Relaxed structures from a DFT study of interstitial Li at the C core of the basal 90° Shockley partial in SiC (P63mc)

They can include metastable forms and reference structures, such as a clean host or a free molecule. Learned potentials proposed many of the starting structures, and made any amorphous part.

The defect in the dipole's cell (C448LiSi448, charge +1), relaxed in r2SCAN:
897
Lattice="19.5304 -20.1947 -1.4829 17.7455 20.1947 1.5496 0 0 12.3107" pbc="T T T"
C 7.009 -2.981 -0.088
Si 5.329 -2.256 -0.105
C 19.103 -17.969 -0.037
Si 20.899 -17.344 -0.036
C 20.983 -15.451 -0.012
C 15.689 -15.424 -0.016
Si 17.462 -14.801 -0.01
Si 22.774 -14.825 -0.004
C 17.5 -12.908 0.012
C 22.815 -12.921 0.023
Si 15.736 -12.277 0.013
Si 21.04 -12.285 0.021
Si 26.387 -12.31 0.047
C 10.428 -10.416 0.023
C 15.736 -10.397 0.033
C 21.052 -10.39 0.04
Si 13.963 -9.781 0.032
Si 19.272 -9.76 0.041
C 8.647 -7.953 0.004
Si 10.42 -7.362 0.036
C 31.813 -5.315 0.027
Si 6.931 -4.857 -0.035
Si 28.179 -4.573 0.037
C 33.736 -2.81 -0.009
C 28.169 -2.601 0.001
Si 31.967 -2.148 -0.024
C 26.399 -10.395 0.053
Si 24.618 -9.746 0.05
C 13.942 -7.901 0.051
C 19.251 -7.863 0.061
C 24.616 -7.83 0.066
C 29.973 -7.823 0.053
Si 15.697 -7.261 0.06
Si 21.023 -7.231 0.067
Si 26.399 -7.175 0.067
C 10.412 -5.509 0.06
C 15.645 -5.375 0.085
C 20.969 -5.339 0.089
C 26.384 -5.255 0.082
Si 12.14 -4.826 0.084
Si 17.394 -4.729 0.091
Si 22.738 -4.693 0.096
C 12.084 -2.935 0.132
C 17.278 -2.835 0.116
C 22.621 -2.799 0.127
Si 15.485 -2.221 0.126
Si 20.796 -2.188 0.121
Si 26.226 -2.074 0.133
C 20.578 -0.304 0.141
Si 18.776 0.323 0.132
Si 10.318 -2.431 0.161
C 15.256 -0.332 0.153
Si 13.433 0.281 0.202
Si 24.049 0.37 0.197
C 25.842 -0.22 0.302
C 9.877 -0.592 0.478
C 8.305 -0.566 1.096
C 29.621 -0.194 1.302
C 4.435 -2.876 1.445
Si 7.883 -2.401 1.441
Si 2.71 -2.214 1.448
C 2.93 -0.318 1.409
Si 4.753 0.293 1.364
Si 31.411 0.387 1.424
C 4.936 2.184 1.429
Si 6.771 2.771 1.441
Si 18.244 -17.332 1.505
C 23.656 -15.471 1.531
C 18.328 -15.441 1.526
Si 14.833 -14.777 1.527
Si 20.109 -14.811 1.531
C 14.857 -12.894 1.549
Si 7.765 -7.356 1.537
C 7.777 -5.498 1.519
C 30.999 -2.758 1.529
Si 34.669 -2.184 1.523
Si 29.209 -2.049 1.5
C 34.88 -0.291 1.486
Si 36.682 0.334 1.498
C 31.587 2.275 1.497
Si 33.36 2.882 1.51
Si 28.167 3.021 1.525
C 6.819 4.677 1.495
C 28.179 4.869 1.54
Si 29.949 5.45 1.538
Si 10.429 10.443 1.545
C 15.799 12.311 1.53
C 21.098 12.283 1.533
Si 17.584 12.933 1.527
Si 22.87 12.885 1.534
Si 12.242 12.978 1.529
C 17.643 14.825 1.504
C 22.907 14.763 1.509
Si 14.099 15.487 1.502
Si 19.433 15.452 1.499
C 19.554 17.35 1.467
Si 17.809 17.996 1.468
C 20.151 -12.913 1.555
C 25.488 -12.944 1.578
Si 13.092 -12.273 1.55
Si 18.382 -12.283 1.555
Si 23.711 -12.293 1.568
C 13.088 -10.406 1.567
C 18.389 -10.394 1.575
C 23.725 -10.388 1.584
Si 11.313 -9.81 1.565
Si 16.614 -9.766 1.576
Si 21.942 -9.754 1.584
Si 27.29 -9.744 1.595
C 11.303 -7.947 1.575
C 16.589 -7.875 1.596
C 21.928 -7.85 1.603
C 27.296 -7.817 1.602
Si 13.054 -7.302 1.591
Si 18.353 -7.244 1.603
Si 23.707 -7.208 1.608
Si 29.079 -7.168 1.59
C 13.02 -5.426 1.618
C 18.295 -5.355 1.626
C 23.665 -5.31 1.629
C 29.093 -5.234 1.577
Si 9.539 -4.929 1.601
Si 14.754 -4.755 1.629
Si 20.055 -4.714 1.632
Si 30.924 -4.658 1.563
Si 25.446 -4.644 1.632
C 21.25 2.229 1.648
C 26.431 2.39 1.639
Si 17.709 2.839 1.644
Si 22.989 2.877 1.646
C 12.237 4.676 1.61
C 17.617 4.727 1.614
C 22.922 4.761 1.611
Si 8.622 5.293 1.566
Si 14.024 5.338 1.608
Si 19.383 5.367 1.609
Si 24.665 5.431 1.596
C 8.635 7.222 1.557
C 13.992 7.243 1.581
C 19.34 7.259 1.584
C 24.643 7.301 1.577
C 29.954 7.32 1.558
Si 12.205 7.872 1.574
Si 17.561 7.882 1.58
Si 22.869 7.894 1.579
Si 28.18 7.92 1.562
C 12.206 9.781 1.552
C 17.55 9.772 1.558
C 22.856 9.766 1.562
Si 15.777 10.411 1.552
Si 21.088 10.397 1.556
Si 26.397 10.378 1.565
C 9.551 -3.097 1.666
C 14.652 -2.859 1.661
C 19.935 -2.821 1.657
C 25.351 -2.745 1.669
Si 12.87 -2.264 1.681
Si 18.128 -2.203 1.657
Si 23.488 -2.156 1.67
C 17.922 -0.316 1.671
C 23.22 -0.278 1.722
Si 16.112 0.309 1.685
Si 21.422 0.338 1.684
C 10.511 2.084 1.654
C 15.945 2.202 1.657
Si 12.305 2.776 1.664
C 12.576 -0.377 1.762
Si 10.707 0.184 1.901
Si 26.624 0.545 1.883
Si 7.484 0.204 2.745
Si 28.833 0.549 2.806
C 5.617 -0.361 2.873
C 19.103 -17.969 3.041
Si 20.899 -17.345 3.041
Si 6.93 -4.859 3.043
C 7.006 -2.984 2.991
Si 5.328 -2.256 2.972
C 32.237 -0.262 2.976
Si 2.07 0.321 2.957
Si 34.035 0.35 3.02
C 7.684 2.103 2.968
C 2.24 2.213 2.98
C 34.205 2.24 3.046
C 29.009 2.395 3.042
Si 4.052 2.828 2.976
Si 30.767 2.944 3.043
Si 5.927 5.335 3.035
C 14.975 14.842 3.045
C 20.288 14.807 3.043
Si 22.067 15.42 3.039
Si 16.777 15.466 3.039
C 16.895 17.364 3.013
C 20.983 -15.451 3.066
C 15.689 -15.424 3.062
Si 17.462 -14.801 3.068
Si 22.773 -14.825 3.073
C 17.5 -12.908 3.09
C 22.814 -12.921 3.1
Si 15.736 -12.277 3.091
Si 21.04 -12.285 3.098
Si 26.387 -12.311 3.124
C 10.429 -10.416 3.101
C 15.736 -10.397 3.11
C 21.052 -10.39 3.118
C 26.399 -10.395 3.13
Si 13.963 -9.781 3.11
Si 19.272 -9.76 3.118
Si 24.618 -9.746 3.128
C 8.647 -7.954 3.081
C 13.942 -7.901 3.128
C 19.251 -7.863 3.138
C 24.616 -7.83 3.143
C 29.973 -7.823 3.13
Si 10.42 -7.364 3.113
Si 15.697 -7.261 3.138
Si 21.023 -7.231 3.145
Si 26.399 -7.175 3.145
C 10.413 -5.514 3.136
C 31.813 -5.315 3.105
Si 28.179 -4.573 3.114
C 33.736 -2.81 3.069
C 28.169 -2.601 3.079
Si 31.967 -2.148 3.054
Si 9.539 2.695 3.142
C 9.528 4.627 3.121
C 25.546 4.832 3.136
C 30.812 4.817 3.071
Si 11.319 5.303 3.137
Si 16.713 5.356 3.147
Si 22.033 5.382 3.146
Si 27.301 5.466 3.09
C 11.31 7.223 3.113
C 16.672 7.253 3.122
C 21.996 7.267 3.122
C 27.295 7.326 3.099
Si 9.53 7.87 3.097
Si 14.887 7.877 3.117
Si 20.221 7.884 3.119
Si 25.52 7.911 3.112
C 9.537 9.79 3.085
C 14.882 9.774 3.094
C 20.207 9.768 3.098
C 25.51 9.772 3.105
Si 13.105 10.421 3.088
Si 18.438 10.405 3.093
Si 23.737 10.384 3.098
C 13.126 12.331 3.07
C 18.457 12.3 3.07
C 23.738 12.258 3.078
Si 14.92 12.947 3.066
Si 20.233 12.918 3.068
C 15.645 -5.375 3.163
C 20.968 -5.339 3.166
C 26.384 -5.255 3.159
Si 12.139 -4.825 3.16
Si 17.394 -4.729 3.169
Si 22.738 -4.693 3.174
C 12.082 -2.937 3.207
C 17.278 -2.835 3.194
C 22.621 -2.799 3.204
Si 10.318 -2.418 3.228
Si 15.484 -2.221 3.203
Si 20.795 -2.187 3.198
Si 26.226 -2.074 3.211
C 15.256 -0.334 3.231
C 20.577 -0.304 3.218
Si 18.774 0.323 3.208
C 13.248 2.171 3.205
C 18.609 2.215 3.186
C 23.867 2.26 3.192
Si 15.025 2.821 3.187
Si 20.361 2.852 3.182
Si 25.571 2.97 3.176
C 14.937 4.711 3.151
C 20.277 4.738 3.152
Si 13.432 0.278 3.275
Si 24.049 0.37 3.274
C 25.842 -0.22 3.379
C 9.892 -0.581 3.518
C 8.306 -0.563 4.171
C 29.621 -0.194 4.38
Si 4.753 0.293 4.439
C 4.435 -2.877 4.523
Si 7.885 -2.398 4.513
Si 2.71 -2.214 4.526
C 2.929 -0.318 4.486
Si 31.411 0.387 4.501
C 4.937 2.184 4.506
Si 6.773 2.77 4.514
C 19.554 17.349 4.545
Si 17.809 17.996 4.546
C 18.006 19.892 4.519
Si 18.244 -17.332 4.582
C 23.656 -15.471 4.608
C 18.328 -15.441 4.603
Si 14.833 -14.777 4.604
Si 20.109 -14.811 4.609
C 14.857 -12.894 4.626
C 20.151 -12.913 4.632
Si 13.092 -12.273 4.628
Si 18.382 -12.283 4.633
Si 23.71 -12.293 4.645
C 13.088 -10.406 4.645
Si 11.313 -9.81 4.643
Si 7.764 -7.356 4.614
C 7.776 -5.5 4.596
Si 30.924 -4.658 4.641
C 30.999 -2.758 4.606
Si 34.669 -2.184 4.601
Si 29.209 -2.049 4.577
C 34.88 -0.291 4.564
Si 36.682 0.334 4.576
C 31.587 2.275 4.574
Si 33.36 2.882 4.588
Si 28.167 3.021 4.603
C 6.819 4.676 4.572
C 28.179 4.869 4.618
Si 8.623 5.29 4.639
Si 29.949 5.45 4.616
C 8.636 7.22 4.635
C 29.954 7.32 4.636
Si 12.205 7.87 4.649
Si 28.18 7.92 4.64
C 12.206 9.78 4.63
C 17.55 9.772 4.635
C 22.855 9.766 4.64
Si 10.429 10.442 4.622
Si 15.777 10.41 4.629
Si 21.088 10.396 4.634
Si 26.397 10.377 4.643
C 15.799 12.311 4.608
C 21.098 12.283 4.611
Si 17.584 12.933 4.605
Si 22.869 12.884 4.612
Si 12.242 12.977 4.606
C 17.643 14.825 4.582
C 22.906 14.762 4.587
Si 14.099 15.487 4.58
Si 19.433 15.452 4.577
C 25.488 -12.944 4.655
C 18.389 -10.394 4.653
C 23.725 -10.388 4.662
Si 16.614 -9.766 4.653
Si 21.942 -9.754 4.661
Si 27.29 -9.744 4.673
C 11.302 -7.947 4.654
C 16.589 -7.875 4.673
C 21.928 -7.85 4.68
C 27.296 -7.817 4.68
Si 13.054 -7.302 4.669
Si 18.353 -7.244 4.68
Si 23.707 -7.208 4.685
Si 29.079 -7.168 4.668
C 13.02 -5.426 4.695
C 18.295 -5.355 4.703
C 23.665 -5.31 4.706
C 29.093 -5.235 4.655
Si 9.539 -4.932 4.673
Si 14.754 -4.756 4.706
Si 20.055 -4.714 4.71
Si 25.446 -4.644 4.709
C 9.551 -3.102 4.73
C 14.651 -2.86 4.739
C 19.934 -2.821 4.734
C 25.351 -2.745 4.747
Si 18.128 -2.203 4.734
Si 23.488 -2.156 4.747
C 17.921 -0.316 4.749
C 10.511 2.08 4.731
C 15.943 2.202 4.729
C 21.25 2.229 4.726
C 26.431 2.39 4.716
Si 12.305 2.773 4.722
Si 17.707 2.839 4.719
Si 22.989 2.877 4.724
C 12.237 4.673 4.685
C 17.616 4.727 4.691
C 22.922 4.761 4.689
Si 14.023 5.336 4.683
Si 19.383 5.366 4.686
Si 24.665 5.431 4.674
C 13.992 7.241 4.658
C 19.34 7.258 4.662
C 24.643 7.301 4.655
Si 17.56 7.882 4.657
Si 22.869 7.894 4.657
Si 12.869 -2.266 4.755
C 12.576 -0.38 4.838
C 23.22 -0.278 4.799
Si 16.111 0.309 4.759
Si 21.422 0.338 4.761
Si 10.708 0.179 4.943
Si 26.624 0.545 4.961
Si 7.48 0.205 5.817
C 5.616 -0.36 5.949
Si 28.833 0.549 5.883
Si 5.33 -2.256 6.049
Si 2.07 0.321 6.034
C 7.684 2.103 6.047
C 19.103 -17.969 6.119
Si 20.899 -17.344 6.119
C 20.983 -15.451 6.144
C 15.689 -15.424 6.14
Si 17.462 -14.801 6.145
Si 6.932 -4.858 6.12
C 7.01 -2.982 6.067
C 33.736 -2.81 6.146
Si 31.967 -2.148 6.131
C 32.237 -0.262 6.054
Si 34.035 0.35 6.098
C 2.24 2.213 6.058
C 34.206 2.24 6.124
C 29.009 2.395 6.12
Si 4.051 2.828 6.052
Si 30.768 2.944 6.121
C 30.812 4.817 6.149
Si 5.926 5.336 6.111
C 13.126 12.33 6.148
C 18.457 12.3 6.147
Si 14.92 12.947 6.143
Si 20.233 12.918 6.145
C 14.975 14.842 6.122
C 20.288 14.807 6.121
Si 22.067 15.42 6.117
Si 16.777 15.466 6.117
C 16.895 17.364 6.09
Si 22.774 -14.825 6.151
C 17.5 -12.908 6.168
C 22.815 -12.921 6.178
Si 15.736 -12.277 6.169
Si 21.04 -12.286 6.176
Si 26.386 -12.31 6.202
C 10.428 -10.416 6.179
C 15.736 -10.397 6.188
C 21.052 -10.39 6.196
C 26.399 -10.395 6.208
Si 13.963 -9.781 6.188
Si 19.272 -9.76 6.196
Si 24.618 -9.746 6.205
C 8.647 -7.953 6.16
C 13.941 -7.901 6.206
C 19.251 -7.863 6.216
C 24.616 -7.83 6.221
C 29.973 -7.824 6.208
Si 10.42 -7.362 6.192
Si 15.697 -7.261 6.215
Si 21.023 -7.231 6.222
Si 26.399 -7.175 6.222
C 10.411 -5.51 6.215
C 15.645 -5.376 6.24
C 20.969 -5.339 6.244
C 26.384 -5.255 6.237
C 31.812 -5.316 6.182
Si 12.14 -4.827 6.237
Si 17.394 -4.73 6.246
Si 28.179 -4.573 6.192
C 28.169 -2.601 6.157
Si 9.538 2.694 6.213
C 9.529 4.624 6.2
C 14.938 4.712 6.229
C 20.276 4.738 6.23
C 25.546 4.832 6.214
Si 11.318 5.307 6.207
Si 16.715 5.357 6.224
Si 22.032 5.382 6.224
Si 27.301 5.466 6.168
C 11.31 7.223 6.19
C 16.672 7.253 6.199
C 21.996 7.267 6.2
C 27.295 7.326 6.177
Si 9.529 7.871 6.173
Si 14.887 7.877 6.193
Si 20.221 7.884 6.197
Si 25.52 7.911 6.19
C 9.537 9.791 6.162
C 14.882 9.774 6.172
C 20.207 9.767 6.176
C 25.51 9.772 6.183
Si 13.105 10.42 6.165
Si 18.438 10.405 6.17
Si 23.737 10.384 6.176
C 23.737 12.257 6.156
Si 22.738 -4.693 6.251
C 12.082 -2.937 6.284
C 17.278 -2.835 6.271
C 22.621 -2.799 6.282
Si 10.312 -2.442 6.29
Si 15.485 -2.223 6.279
Si 20.795 -2.188 6.275
Si 26.226 -2.074 6.288
C 15.255 -0.334 6.309
C 20.578 -0.304 6.295
Si 13.431 0.277 6.348
Si 18.776 0.323 6.284
C 13.255 2.171 6.269
C 18.606 2.215 6.263
C 23.867 2.26 6.269
Si 15.032 2.822 6.26
Si 20.36 2.852 6.259
Si 25.571 2.97 6.253
Si 24.049 0.37 6.352
C 9.87 -0.615 6.535
C 25.842 -0.219 6.457
C 8.294 -0.565 7.249
C 29.621 -0.194 7.457
Si 4.754 0.293 7.517
C 4.436 -2.876 7.601
Si 7.884 -2.401 7.594
Si 2.711 -2.214 7.604
C 2.931 -0.318 7.565
C 34.88 -0.291 7.642
Si 31.411 0.387 7.579
C 4.935 2.184 7.583
Si 6.766 2.772 7.588
C 6.818 4.678 7.649
C 19.554 17.349 7.623
Si 17.809 17.996 7.623
C 18.007 19.892 7.597
Si 18.244 -17.332 7.66
C 23.656 -15.47 7.686
C 18.328 -15.441 7.681
Si 14.833 -14.777 7.682
Si 20.109 -14.811 7.686
C 14.857 -12.894 7.704
C 20.151 -12.913 7.71
C 25.488 -12.944 7.733
Si 13.092 -12.273 7.706
Si 18.383 -12.283 7.711
Si 23.71 -12.293 7.723
C 13.088 -10.406 7.723
C 18.389 -10.394 7.73
C 23.725 -10.388 7.74
Si 11.313 -9.809 7.72
Si 16.614 -9.766 7.731
Si 21.942 -9.754 7.739
C 11.302 -7.946 7.731
Si 7.765 -7.354 7.692
Si 13.054 -7.303 7.747
Si 29.079 -7.168 7.746
C 7.778 -5.495 7.675
C 29.093 -5.234 7.732
Si 30.924 -4.658 7.718
C 30.999 -2.758 7.684
Si 34.669 -2.184 7.679
Si 29.209 -2.049 7.655
Si 36.682 0.334 7.653
C 31.587 2.275 7.652
Si 33.36 2.882 7.665
Si 28.167 3.021 7.68
C 28.179 4.869 7.696
Si 8.62 5.296 7.713
Si 29.949 5.451 7.693
C 8.636 7.222 7.711
C 13.993 7.243 7.736
C 19.339 7.258 7.739
C 24.643 7.301 7.733
C 29.954 7.32 7.714
Si 12.205 7.87 7.726
Si 17.561 7.882 7.735
Si 22.869 7.894 7.735
Si 28.18 7.92 7.717
C 12.206 9.78 7.707
C 17.55 9.772 7.713
C 22.855 9.766 7.718
Si 10.429 10.442 7.7
Si 15.777 10.411 7.707
Si 21.088 10.396 7.711
Si 26.397 10.378 7.72
C 15.8 12.311 7.685
C 21.098 12.283 7.689
Si 17.584 12.933 7.682
Si 22.87 12.885 7.689
Si 12.242 12.977 7.684
C 17.644 14.825 7.66
C 22.907 14.763 7.665
Si 14.099 15.487 7.657
Si 19.433 15.452 7.654
Si 27.29 -9.744 7.751
C 16.589 -7.875 7.751
C 21.928 -7.85 7.758
C 27.296 -7.817 7.758
Si 18.353 -7.244 7.758
Si 23.707 -7.208 7.763
C 13.019 -5.426 7.774
C 18.296 -5.356 7.781
C 23.665 -5.31 7.784
Si 9.54 -4.924 7.756
Si 14.754 -4.758 7.783
Si 20.056 -4.715 7.787
Si 25.446 -4.644 7.787
C 9.556 -3.088 7.818
C 14.652 -2.861 7.816
C 19.935 -2.821 7.812
C 25.351 -2.745 7.824
Si 12.868 -2.273 7.834
Si 18.13 -2.204 7.81
Si 23.488 -2.156 7.825
C 17.925 -0.317 7.825
Si 16.121 0.308 7.83
Si 21.421 0.338 7.838
C 10.513 2.061 7.814
C 15.938 2.201 7.809
C 21.25 2.229 7.803
C 26.431 2.39 7.794
Si 12.329 2.804 7.763
Si 17.707 2.839 7.798
Si 22.989 2.877 7.802
C 12.238 4.683 7.76
C 17.615 4.727 7.768
C 22.921 4.761 7.767
Si 14.029 5.342 7.76
Si 19.383 5.366 7.764
Si 24.665 5.431 7.752
C 12.569 -0.376 7.921
C 23.22 -0.278 7.877
Si 10.647 0.093 7.953
Si 26.624 0.545 8.039
Si 7.481 0.206 8.904
C 5.619 -0.359 9.029
Si 28.833 0.549 8.961
C 7.01 -2.98 9.148
Si 5.33 -2.256 9.128
C 32.237 -0.262 9.131
Si 2.07 0.321 9.112
C 7.671 2.107 9.123
C 2.24 2.213 9.136
Si 4.051 2.828 9.131
C 19.103 -17.969 9.196
Si 20.899 -17.344 9.197
C 20.983 -15.451 9.221
C 15.689 -15.424 9.217
Si 17.462 -14.801 9.223
Si 22.774 -14.825 9.229
C 17.5 -12.908 9.245
Si 15.736 -12.277 9.246
C 8.647 -7.952 9.237
Si 6.932 -4.856 9.199
C 33.736 -2.81 9.224
C 28.169 -2.601 9.234
Si 31.967 -2.148 9.209
Si 34.035 0.35 9.176
C 34.206 2.24 9.202
C 29.009 2.395 9.197
Si 30.768 2.944 9.199
C 30.812 4.817 9.227
Si 5.926 5.336 9.19
Si 27.301 5.466 9.246
C 9.537 9.79 9.24
C 14.882 9.776 9.249
Si 13.105 10.421 9.243
Si 18.438 10.405 9.248
C 13.126 12.33 9.226
C 18.457 12.3 9.225
C 23.738 12.259 9.234
Si 14.92 12.947 9.221
Si 20.233 12.918 9.223
C 14.975 14.842 9.2
C 20.288 14.808 9.199
Si 22.068 15.42 9.194
Si 16.777 15.466 9.195
C 16.895 17.364 9.168
C 22.815 -12.921 9.256
Si 21.04 -12.285 9.254
Si 26.386 -12.31 9.28
C 10.428 -10.416 9.256
C 15.736 -10.396 9.266
C 21.052 -10.39 9.273
C 26.399 -10.395 9.286
Si 13.963 -9.781 9.265
Si 19.272 -9.76 9.274
Si 24.618 -9.746 9.283
C 13.942 -7.901 9.284
C 19.251 -7.863 9.294
C 24.616 -7.83 9.299
C 29.973 -7.823 9.285
Si 10.42 -7.361 9.269
Si 15.697 -7.261 9.293
Si 21.023 -7.231 9.3
Si 26.399 -7.175 9.3
C 10.412 -5.509 9.293
C 15.645 -5.375 9.318
C 20.969 -5.339 9.322
C 26.384 -5.255 9.315
C 31.812 -5.315 9.26
Si 12.14 -4.827 9.317
Si 17.396 -4.732 9.324
Si 22.739 -4.693 9.329
Si 28.179 -4.573 9.27
C 17.282 -2.838 9.349
C 18.607 2.215 9.341
C 23.867 2.26 9.347
Si 9.491 2.722 9.29
Si 15.031 2.824 9.345
Si 20.361 2.852 9.337
Si 25.571 2.97 9.331
C 9.525 4.633 9.275
C 14.936 4.712 9.308
C 20.276 4.738 9.308
C 25.546 4.832 9.291
Si 11.32 5.306 9.291
Si 16.715 5.357 9.302
Si 22.032 5.382 9.301
C 11.311 7.222 9.268
C 16.672 7.253 9.277
C 21.996 7.267 9.277
C 27.295 7.327 9.255
Si 9.529 7.871 9.252
Si 14.888 7.88 9.271
Si 20.221 7.884 9.275
Si 25.52 7.911 9.268
C 20.207 9.768 9.254
C 25.51 9.773 9.261
Si 23.737 10.384 9.254
C 12.085 -2.938 9.365
C 22.621 -2.799 9.359
Si 10.323 -2.422 9.389
Si 15.492 -2.235 9.357
Si 20.796 -2.188 9.354
Si 26.226 -2.074 9.366
C 15.283 -0.345 9.385
C 20.578 -0.304 9.373
Si 13.496 0.237 9.43
Si 18.776 0.323 9.364
Si 24.049 0.37 9.43
C 13.247 2.174 9.369
C 25.842 -0.219 9.535
Li 11.485 1.349 9.457
C 9.908 -0.569 9.682
C 8.312 -0.556 10.33
C 29.621 -0.194 10.535
C 2.93 -0.318 10.642
Si 4.753 0.293 10.597
Si 18.244 -17.332 10.738
C 4.436 -2.875 10.678
Si 7.887 -2.395 10.673
Si 2.71 -2.214 10.681
Si 29.209 -2.049 10.733
C 34.88 -0.291 10.72
Si 36.682 0.334 10.731
Si 31.411 0.387 10.657
C 4.935 2.184 10.662
C 31.587 2.275 10.73
Si 6.765 2.773 10.677
Si 33.36 2.882 10.743
C 6.819 4.678 10.728
C 17.644 14.825 10.737
C 22.907 14.763 10.743
Si 14.099 15.487 10.735
Si 19.433 15.452 10.732
C 19.554 17.35 10.7
Si 17.809 17.996 10.701
C 18.007 19.892 10.674
C 23.656 -15.47 10.764
C 18.328 -15.441 10.759
Si 14.833 -14.777 10.76
Si 20.109 -14.811 10.764
C 14.857 -12.894 10.782
C 20.151 -12.913 10.788
C 25.488 -12.944 10.811
Si 13.092 -12.273 10.783
Si 18.383 -12.283 10.788
Si 23.71 -12.293 10.801
C 13.088 -10.406 10.8
C 18.389 -10.394 10.808
C 23.725 -10.388 10.817
Si 11.313 -9.809 10.798
Si 16.614 -9.766 10.809
Si 21.942 -9.754 10.817
Si 27.29 -9.743 10.829
C 11.302 -7.946 10.808
C 16.589 -7.875 10.829
C 21.928 -7.85 10.836
C 27.296 -7.817 10.835
Si 7.766 -7.354 10.77
Si 13.054 -7.302 10.825
Si 18.353 -7.244 10.836
Si 23.707 -7.208 10.841
Si 29.079 -7.168 10.823
C 7.778 -5.496 10.752
C 29.093 -5.234 10.81
Si 9.54 -4.924 10.833
Si 30.924 -4.658 10.796
C 30.999 -2.758 10.762
Si 34.669 -2.184 10.756
Si 28.167 3.021 10.758
C 12.243 4.698 10.849
C 17.616 4.727 10.847
C 22.921 4.761 10.844
C 28.179 4.869 10.773
Si 8.62 5.296 10.8
Si 14.034 5.349 10.842
Si 19.383 5.367 10.842
Si 24.665 5.431 10.829
Si 29.949 5.45 10.771
C 8.636 7.222 10.79
C 13.994 7.247 10.814
C 19.34 7.258 10.817
C 24.643 7.301 10.81
C 29.954 7.32 10.791
Si 12.205 7.872 10.806
Si 17.561 7.883 10.813
Si 22.869 7.894 10.812
Si 28.18 7.92 10.795
C 12.206 9.781 10.785
C 17.55 9.772 10.791
C 22.856 9.766 10.795
Si 10.429 10.443 10.778
Si 15.777 10.411 10.785
Si 21.088 10.397 10.789
Si 26.397 10.378 10.798
C 15.8 12.311 10.763
C 21.099 12.284 10.766
Si 17.584 12.933 10.76
Si 22.87 12.885 10.767
Si 12.242 12.978 10.762
C 13.02 -5.426 10.852
C 18.296 -5.356 10.859
C 23.665 -5.31 10.862
Si 14.754 -4.757 10.863
Si 20.056 -4.715 10.865
Si 25.446 -4.644 10.865
C 9.556 -3.089 10.898
C 14.652 -2.859 10.894
C 19.935 -2.821 10.89
C 25.351 -2.745 10.902
Si 12.868 -2.267 10.914
Si 18.13 -2.204 10.891
Si 23.488 -2.156 10.903
C 17.925 -0.317 10.905
Si 16.121 0.309 10.924
Si 21.421 0.338 10.917
C 10.511 2.091 10.911
C 15.94 2.202 10.887
C 21.25 2.229 10.881
C 26.431 2.39 10.872
Si 17.708 2.84 10.876
Si 22.989 2.877 10.879
C 12.571 -0.368 10.995
C 23.22 -0.278 10.955
Si 12.345 2.833 10.953
Si 26.624 0.545 11.116
Si 10.656 0.136 11.198
Si 7.478 0.207 11.983
Si 28.833 0.549 12.039
C 5.617 -0.36 12.107
C 32.237 -0.262 12.209
Si 2.07 0.322 12.19
C 7.683 2.106 12.202
C 2.24 2.213 12.213
Si 4.05 2.828 12.21
C 16.895 17.364 12.246
Si 34.035 0.35 12.253
C 34.206 2.24 12.279
C 29.009 2.395 12.275
Si 30.767 2.944 12.277
C 30.812 4.817 12.304
Si 5.926 5.336 12.269
Si 27.301 5.466 12.323
C 11.309 7.228 12.348
C 27.295 7.327 12.332
Si 9.528 7.873 12.331
Si 25.52 7.911 12.345
C 9.536 9.792 12.318
C 14.882 9.776 12.328
C 20.207 9.768 12.331
C 25.51 9.773 12.338
Si 13.105 10.421 12.321
Si 18.438 10.405 12.326
Si 23.737 10.384 12.331
C 13.126 12.33 12.303
C 18.457 12.3 12.303
C 23.738 12.259 12.311
Si 14.92 12.947 12.299
Si 20.233 12.918 12.301
C 14.975 14.842 12.278
C 20.288 14.808 12.276
Si 22.068 15.42 12.272
Si 16.777 15.467 12.272
C 18.607 2.215 12.419
C 23.867 2.26 12.425
Si 9.535 2.703 12.388
Si 15.037 2.825 12.428
Si 20.361 2.852 12.415
Si 25.571 2.97 12.409
C 9.528 4.631 12.355
C 14.94 4.714 12.386
C 20.277 4.738 12.385
C 25.546 4.832 12.369
Si 11.317 5.314 12.38
Si 16.716 5.358 12.381
Si 22.033 5.382 12.379
C 16.672 7.254 12.355
C 21.996 7.268 12.355
Si 14.888 7.88 12.351
Si 20.221 7.884 12.353
C 13.261 2.178 12.458
C 18.006 19.892 13.752
